Task: estimate the LDA+SOC result for TiIrGe [P-6m2].
Answer: DOS within ~0.2 eV of EF 0.663 states/eV per atom and average Fermi velocity 4.147 10⁵ m/s

Task: estimate the optB88-vdW result for monoclinic Rh6Pt [C2/m].
Answer: DOS within ~0.2 eV of EF 1.430 states/eV per atom